{"compound": "B2Nb3", "space_group": "No. 127", "method": "HISS", "density of states within about 0.2 eV of the Fermi energy [states/eV per atom]": 0.204}
{"compound": "AlNiPtZn", "space_group": "No. 119", "method": "rSCAN", "density of states within about 0.2 eV of the Fermi energy [states/eV per atom]": 0.308, "Fermi-surface average of vF [10⁵ m/s]": 7.770}
{"compound": "CaLaAuNi", "space_group": "Amm2", "method": "r2SCAN+rVV10", "density of states within about 0.2 eV of the Fermi energy [states/eV per atom]": 0.691, "Fermi-surface average of vF [10⁵ m/s]": 3.917}
{"compound": "AuHf2V", "space_group": "No. 123", "system": "lattice fixed to that of Ti2VAu", "method": "GGA-PBEsol", "density of states within about 0.2 eV of the Fermi energy [states/eV per atom]": 0.887, "Fermi-surface average of vF [10⁵ m/s]": 3.797, "direction-averaged Drude plasma frequency [eV]": 5.451, "unscreened plasma energy in the basal plane [eV]": 5.570, "Drude plasma frequency for light polarized along c [eV]": 5.205, "direction-averaged ρλ [10⁻¹⁶ Ω m²]": 7.906}
{"compound": "Pt2Y3Zn", "space_group": "No. 123", "method": "r²SCAN", "density of states within about 0.2 eV of the Fermi energy [states/eV per atom]": 0.547}
{"compound": "LaPdZn4", "space_group": "No. 216", "method": "revTPSS", "density of states within about 0.2 eV of the Fermi energy [states/eV per atom]": 0.598}
{"compound": "OsSi2", "space_group": "P4/mmm", "method": "DFT-LDA", "density of states within about 0.2 eV of the Fermi energy [states/eV per atom]": 0.212, "G_Hill [GPa]": 102.1, "modulus of elasticity (Hill average) [GPa]": 263.4, "c11 [GPa]": 396.6, "c12 [GPa]": 97.67, "c13 [GPa]": 108.3}
{"compound": "AsGeTi", "space_group": "No. 107", "method": "optB88-vdW", "density of states within about 0.2 eV of the Fermi energy [states/eV per atom]": 0.410, "Fermi-surface average of vF [10⁵ m/s]": 5.322}